First-principles data

At the HSE06 ΔSCF on r2SCAN geometries level, a Te atom occupying an As lattice site adjacent to an As vacancy in zincblende AsGa (charge +2, atom: Te with 4 Ga at 2.66 to 2.94 Å, part of the defect) (remark: such values missed their lab check, which had only other elements; one k-point can split like atoms by about 0.3 eV) shows a Te 3d BE shift referenced to the tellurium-on-arsenic defect with charge +1 of 0.03 eV.